Formula  Case  Method  Remark  Result
hydroxylated alpha-phase Al₂O₃ (0001) with 15.3 × 10¹⁴ bridging OH groups per cm²  C atom (bonded to 3 H and N; one of 6 alike) of intact adsorbed Ga(NMe2)3, adsorbate coverage of 0.73 per nm²  r2SCAN ΔSCF on r2SCAN+rVV10 geometries  not checked against measurements  core-level C 1s binding-energy shift (relative to C bonded to 3 H and N in gaseous Ga(NMe2)3) -1.26 eV; initial-state part of the C 1s shift (relative to C bonded to 3 H and N in gaseous Ga(NMe2)3) -0.42 eV; final-state (screening) part of the C 1s shift (relative to C bonded to 3 H and N in gaseous Ga(NMe2)3) -0.84 eV
O-covered Pt(111) (0.25 ML, fcc sites, 2×2)  C atom (in C5H4N; bonded to N and C, and to O of the surface) of reacted pyridine (split into C5H4N (on O and Pt) and H (on Pt)), adsorbate coverage of 0.94 per nm²  PBEsol ΔSCF on r2SCAN+rVV10 geometries  not checked against measurements; other products may be lower  core-level C 1s binding-energy shift (relative to C bonded to H, N and C in gaseous pyridine, after adding the adsorbate-free surface's work function) 0.77 eV
bare (111) surface of cubic bixbyite In₂O₃  C atom (bonded to 3 H and N; C-N 1.46 Å; one of 5 alike) of intact adsorbed HfCp(NMe2)3, adsorbate coverage of 0.56 per nm²  PBEsol ΔSCF on r2SCAN+rVV10 geometries  not checked against measurements; at best metastable, as a reacted form is lower  XPS C 1s chemical shift referenced to C bonded to 3 H and one N in gaseous tris(dimethylamido)cyclopentadienylhafnium 0.26 eV
bare zinc-blende ZnS(110)  C atom (bonded to 2 H, C and S) of intact adsorbed EtSH, coverage 0.82 per nm²  HSE06 ΔSCF on r2SCAN+rVV10 geometries  not checked against measurements  core-level binding-energy shift of C 1s with respect to C bonded to 2 H, C and S in EtSH vapor -0.40 eV
adsorbate-free Si(100) with buckled Si-Si dimers in a p(2×2) arrangement  C atom (in C6H16NSi; bonded to 3 H and C; one of 4 alike) of reacted SiH3(NiPr2) (split into C6H16NSi (on Si) and H (on Si)), adsorbate coverage of 0.85 per nm²  PBEsol ΔSCF on r2SCAN+rVV10 geometries  not checked against measurements; other products may be lower  C 1s binding energy shift relative to C bonded to 3 H and C in gas-phase SiH₃(NiPr₂) 0.08 eV
O(2×1)/Mo(110) with threefold-hollow adsorption at θ_O = 0.5  C atom (in C6H14N; bonded to H, N and 2 C; C-N 1.50 Å, C-C 1.53 Å) of the adsorbed product of the step SiH3(NiPr2) → SiH3* + NiPr2*, adsorbate coverage of 0.89 per nm²  r2SCAN ΔSCF on r2SCAN+rVV10 geometries  not checked against measurements; the product may have lower forms  core-level C 1s binding-energy shift (relative to C bonded to H, N and 2 C in gaseous SiH3(NiPr2), after adding the adsorbate-free surface's work function) -1.18 eV; initial-state part of the C 1s shift (relative to C bonded to H, N and 2 C in gaseous SiH3(NiPr2), after adding the adsorbate-free surface's work function) 1.06 eV; final-state (screening) part of the C 1s shift (relative to C bonded to H, N and 2 C in gaseous SiH3(NiPr2), after adding the adsorbate-free surface's work function) -2.24 eV
Ru(0001) surface with a 1/4 ML p(2×2) oxygen adlayer in hcp hollow sites  C atom (bonded to 3 H and N; C-N 1.46 Å) of intact adsorbed SiH2(NMe2)2, adsorbate coverage of 0.99 per nm²  RPBE ΔSCF on r2SCAN+rVV10 geometries  not checked against measurements; at best metastable, as a reacted form is lower; a bond of the surface opens  core-level C 1s binding-energy shift (relative to C bonded to 3 H and N in gaseous SiH2(NMe2)2, after adding the adsorbate-free surface's work function) -1.07 eV
pristine (1̄11) facet of m-HfO₂  C atom (bonded to 3 H and C; one of 6 alike) of intact adsorbed SiH2(NHtBu)2, adsorbate coverage of 0.76 per nm²  HSE06 ΔSCF on r2SCAN+rVV10 geometries  not checked against measurements; at best metastable, as a reacted form is lower  core-level C 1s binding-energy shift (relative to C bonded to 3 H and C in gaseous SiH2(NHtBu)2) -0.19 eV
α-cristobalite SiO2(101) with 4.9 single silanols per nm²  C atom (in C10H25HfN2O; bonded to 3 H and C; one of 5 alike) of the adsorbed product of the step O-Hf(NEtMe)3* + tBuOH → O-Hf(NEtMe)2(OtBu)* + HNEtMe (earlier: Hf(NEtMe)4 binds at O-H and loses NEtMe as HNEtMe), coverage 0.61 per nm²  r2SCAN ΔSCF on r2SCAN+rVV10 geometries  not checked against measurements; the product may have lower forms  core-level C 1s binding-energy shift (relative to C bonded to 3 H and C in gaseous tBuOH) -0.55 eV; initial-state part of the C 1s shift (relative to C bonded to 3 H and C in gaseous tBuOH) 0.26 eV
amorphous Si₃N₄ slab with 4.3 F/nm² and 4.3 NH/nm² on its surface  C atom (bonded to 3 H and N; one of 8 alike) of intact adsorbed Hf(NMe2)4, adsorbate coverage of 0.86 per nm²  r2SCAN ΔSCF on r2SCAN+rVV10 geometries  not checked against measurements; one small patch, and a learned potential made the glass; the surface is metastable, as it has a lower form  core-level C 1s binding-energy shift relative to C bonded to 3 H and N in gaseous Hf(NMe2)4, a mean over 8 such atoms -0.11 eV; initial-state C 1s chemical shift relative to C bonded to 3 H and N in gaseous Hf(NMe2)4, averaged over 8 such sites 0.70 eV; ΔE_FS for C 1s relative to C bonded to 3 H and N in gaseous Hf(NMe2)4, mean of 8 such atoms -0.81 eV
clean rutile TiO₂(110) surface  C atom (in C3H9Si; bonded to 3 H and Si; C-Si 1.86 Å; one of 2 alike) of the adsorbed product of the step SiMe3(NMe2) → SiMe3* + NMe2*, adsorbate coverage of 0.87 per nm²  r2SCAN ΔSCF on r2SCAN+rVV10 geometries  not checked against measurements; the product may have lower forms  E_B(C 1s) − E_B(C 1s of C bonded to 3 H and one Si in SiMe3(NMe2) gas) -0.16 eV
bare InP(110) surface  C atom (in C2H6Al; bonded to 3 H and Al; C-Al 1.98 Å) of the adsorbed product of the step AlMe3 → AlMe2* + Me*, adsorbate coverage of 0.68 per nm²  PBEsol ΔSCF on r2SCAN+rVV10 geometries  not checked against measurements; the product may have lower forms  C 1s XPS chemical shift vs. gas-phase Al(CH3)3 (its C bonded to 3 H and Al) -1.00 eV
clean W(110)  C atom (in CO; bonded to O, and to 4 W of the surface) of the adsorbed product of the step CCTBA → CO* + C11H10Co2O5* (CCTBA dissociates at its Co-C bond), adsorbate coverage of 0.88 per nm²  r2SCAN ΔSCF on r2SCAN+rVV10 geometries  not checked against measurements; the product may have lower forms  core-level C 1s binding-energy shift (relative to C bonded to O and Co in gaseous CCTBA, a mean over 6 such atoms, after adding the adsorbate-free surface's work function) -3.61 eV; initial-state part of the C 1s shift (relative to C bonded to O and Co in gaseous CCTBA, a mean over 6 such atoms, after adding the adsorbate-free surface's work function) -0.41 eV; final-state (screening) part of the C 1s shift (relative to C bonded to O and Co in gaseous CCTBA, a mean over 6 such atoms, after adding the adsorbate-free surface's work function) -3.20 eV
clean Al(111)  C atom (in CO; bonded to O, and to Al of the surface) of reacted CO2 (split into O (on Al) and CO (on Al)), adsorbate coverage of 0.91 per nm²  PBEsol ΔSCF on r2SCAN+rVV10 geometries  not checked against measurements; other products may be lower  shift in C 1s core ionisation energy (binding energy plus adsorbate-free surface work function) relative to carbon attached to 2 O in CO₂ gas -7.43 eV
bare TiN(100) surface  C atom (in C3H7O; bonded to H, O and 2 C) of the adsorbed product of the step Ti(OiPr)4 → Ti(OiPr)3* + OiPr*, adsorbate coverage of 0.86 per nm²  PBEsol ΔSCF on r2SCAN+rVV10 geometries  not checked against measurements; not fully relaxed in its magnetic state; the product may have lower forms; the hole is probably overscreened in this small cell  core-level C 1s binding-energy shift (relative to C bonded to H, O and 2 C in gaseous Ti(OiPr)4, after adding the adsorbate-free surface's work function) -1.50 eV
SiO₂ on the {0001} faces of 4H-SiC  C atom (bonded to 1 C at 1.47 Å and 3 Si at 1.70 to 1.97 Å; bonded to the added C; 5.5 Å into the 4H-SiC from the interface at the Si face (0001) of 4H-SiC) at interstitial C (charge -2; 6.6 Å into the 4H-SiC from the interface at the Si face (0001) of 4H-SiC) in a stack  HSE06 ΔSCF  atoms' shifts narrowly missed their lab check; one small model of the interface  XPS binding-energy shift of C 1s from the same atom's defect-free value -2.67 eV
bare GaN(10-10)  C atom (bonded to 3 H and N; one of 2 alike) of intact adsorbed HNMe2, coverage 1.01 per nm²  PBEsol ΔSCF on r2SCAN+rVV10 geometries  not checked against measurements  ΔBE(C 1s) relative to C bonded to 3 H and N in HNMe2(g) -0.01 eV
clean C54-TiSi₂(001)  C atom (bonded to 3 H and N; one of 8 alike) of intact adsorbed Hf(NMe2)4, adsorbate coverage of 0.64 per nm²  r2SCAN ΔSCF on r2SCAN+rVV10 geometries  not checked against measurements; the thin slab distorts; the surface is metastable, as it has a lower form  core-level C 1s binding-energy shift (relative to C bonded to 3 H and N in gaseous Hf(NMe2)4, a mean over 8 such atoms, after adding the adsorbate-free surface's work function) -1.58 eV; initial-state part of the C 1s shift (relative to C bonded to 3 H and N in gaseous Hf(NMe2)4, a mean over 8 such atoms, after adding the adsorbate-free surface's work function) 0.53 eV; final-state (screening) part of the C 1s shift (relative to C bonded to 3 H and N in gaseous Hf(NMe2)4, a mean over 8 such atoms, after adding the adsorbate-free surface's work function) -2.11 eV
clean Pd(111)  C atom (in C2H5; bonded to 3 H and C) of the adsorbed product of the step ZnEt2 → ZnEt* + Et*, adsorbate coverage of 0.95 per nm²  r2SCAN ΔSCF on r2SCAN+rVV10 geometries  not checked against measurements; the product may have lower forms  ΔBE (C 1s, adsorbate-free surface WF added) vs. C bonded to 3 H and C in DEZn gas -1.28 eV; initial-state part of the C 1s shift (relative to C bonded to 3 H and C in gaseous ZnEt2, after adding the adsorbate-free surface's work function) 1.15 eV; final-state (screening) part of the C 1s shift (relative to C bonded to 3 H and C in gaseous ZnEt2, after adding the adsorbate-free surface's work function) -2.43 eV
bare RuAl(110) surface  C atom (bonded to H and 2 C) of intact adsorbed NiCp2, adsorbate coverage of 1.00 per nm²  RPBE ΔSCF on r2SCAN+rVV10 geometries  not checked against measurements; partly dissociated, with a bond stretched by over 18%  shift in C 1s core ionisation energy (binding energy plus adsorbate-free surface work function) relative to carbon attached to 4 H in CH₄ gas -2.73 eV
4H-SiC  Pt at an interstitial site (Ptᵢ), 4H polytype, charge 0, atom: C with 4 Si at 1.78 to 2.12 Å and 1 Pt at 2.02 Å, 2.0 Å from the defect  r2SCAN ΔSCF  such values missed their lab check  carbon 1s core-electron binding energy minus its value at the same site in the defect-free lattice 0.41 eV; C 1s BE shift referenced to the mean over C sites in the pristine host 0.39 eV; initial-state component of the carbon 1s XPS chemical shift, referenced to the same crystallographic site in the defect-free host 0.75 eV; final-state term of the C 1s CLS (referenced to the equivalent site in the defect-free bulk) -0.34 eV
clean Ta(110)  C atom (in C3H9Si; bonded to 3 H and Si, and to Ta of the surface; one of 2 alike) of reacted SiMe3Cl (split into C3H9Si (on Ta) and Cl (on Ta)), adsorbate coverage of 0.81 per nm²  RPBE ΔSCF on r2SCAN+rVV10 geometries  not checked against measurements; other products may be lower  vacuum-referenced C 1s binding-energy shift (work function of the adsorbate-free surface added) vs. C bonded to 3 H and Si in gas-phase trimethylsilyl chloride -1.49 eV
pristine (1̄11) facet of m-ZrO₂  C atom (bonded to 3 H and Ga; one of 2 alike) of intact adsorbed GaMe3, adsorbate coverage of 0.75 per nm²  PBEsol ΔSCF on r2SCAN+rVV10 geometries  not checked against measurements  C 1s core-level shift (CLS) referenced to C with 3 H and one Ga as bonded neighbors in the free TMGa molecule -1.06 eV
hydroxylated wurtzite ZnO(0001), with 5.6 bridging OH per nm²  C atom (in C4H10Ga; bonded to 3 H and C; one of 2 alike) of reacted GaEt3 (split into C4H10Ga (on O) and C2H5 (on Zn)), coverage 0.92 per nm²  r2SCAN ΔSCF on r2SCAN+rVV10 geometries  not checked against measurements; the slab has an unscreened polarization field; other products may be lower  ΔBE(C 1s) vs. C bonded to 3 H and C in GaEt3(g) -2.38 eV; initial-state part of the C 1s shift (relative to C bonded to 3 H and C in gaseous GaEt3) -1.52 eV; screening contribution to the C 1s CLS vs. C bonded to 3 H and C in gas-phase triethylgallium -0.86 eV
clean Ir(111)  C atom (in a molecule with no bond to the surface; bonded to H, N and 2 C; one of 2 alike) of intact adsorbed SiH3(NiPr2), adsorbate coverage of 0.98 per nm²  RPBE ΔSCF on r2SCAN+rVV10 geometries  not checked against measurements; at best metastable, as a reacted form is lower  core-level C 1s binding-energy shift (relative to C bonded to H, N and 2 C in gaseous SiH3(NiPr2), after adding the adsorbate-free surface's work function) -1.27 eV
hydroxylated hexagonal La₂O₃(0001) (10.0 OH/nm²)  C atom (in C2H3O2; bonded to 3 H and C) of the adsorbed product of the step OH* + AcOH → OAc* + H2O, adsorbate coverage of 0.83 per nm²  HSE06 ΔSCF on r2SCAN+rVV10 geometries  not checked against measurements; one of several forms of this termination; the surface is metastable, as it has a lower form; the product may have lower forms; a little less sure, as it converged slowly  C 1s binding energy shift relative to C bonded to 3 H and C in gas-phase AcOH -1.77 eV
AlN(0001) with 3/4 ML of F (1 ML = one per top-layer Al atom)  C atom (in CH3; bonded to 3 H, and to Al of the surface) of reacted GaMe3 (split into C2H6Ga (on Al and F) and CH3 (on Al)), adsorbate coverage of 1.00 per nm²  HSE06 ΔSCF on r2SCAN+rVV10 geometries  not checked against measurements; the slab has an unscreened polarization field; other products may be lower  C 1s core-level shift (CLS) referenced to C with 3 H and one Ga as bonded neighbors in the free TMGa molecule -1.03 eV
clean Rh(111)  C atom (in C8H13Pt; bonded to 3 H and C) of the adsorbed product of the step Pt(MeCp)Me3 → Pt(MeCp)Me2* + Me*, adsorbate coverage of 1.01 per nm²  r2SCAN ΔSCF on r2SCAN+rVV10 geometries  not checked against measurements; the product may have lower forms  core-level C 1s binding-energy shift (relative to C bonded to 3 H and C in gaseous Pt(MeCp)Me3, after adding the adsorbate-free surface's work function) -1.13 eV; initial-state part of the C 1s shift (relative to C bonded to 3 H and C in gaseous Pt(MeCp)Me3, after adding the adsorbate-free surface's work function) 1.03 eV; final-state (screening) part of the C 1s shift (relative to C bonded to 3 H and C in gaseous Pt(MeCp)Me3, after adding the adsorbate-free surface's work function) -2.16 eV
diamond (C)  substitutional S dopant paired with a substitutional B dopant (SC–BC), charge +1, atom: C with 3 C at 1.53 to 1.54 Å and 1 S at 1.70 Å, 1.7 Å from the defect  r2SCAN ΔSCF  such values missed their lab check; one k-point can split like atoms by about 0.3 eV  C 1s core-level binding energy shift from the defect-free crystal 1.81 eV; C 1s initial-state CLS vs. defect-free bulk 1.95 eV; final-state term of the C 1s CLS (referenced to the defect-free bulk) -0.14 eV
gaseous benzenethiol (PhSH)  C atom (bonded to 2 C and S), isolated, in vacuum  all-electron r2SCAN ΔSCF on r2SCAN+rVV10 geometries  -  C 1s core-level shift with respect to C bound to 4 H atoms in gaseous CH₄ 0.29 eV
Si₀.₅Ge₀.₅(100)-(2×1) with the dangling bond of every dimer atom saturated by one Cl  C atom (in C8H24HfN4; bonded to 3 H and N; C-N 1.44 Å; one of 6 alike) of reacted Hf(NMe2)4 (turned into C8H24ClHfN4 (with Cl from the slab, on Si)), adsorbate coverage of 0.82 per nm²  HSE06 ΔSCF on r2SCAN+rVV10 geometries  not checked against measurements; one random arrangement of the alloy; other products may be lower  core-level C 1s binding-energy shift relative to C bonded to 3 H and N in gaseous Hf(NMe2)4, a mean over 8 such atoms -0.23 eV